DFT (r2SCAN) gives TiPtSi (P6̄2m, no. 189) a bulk modulus of 203 GPa.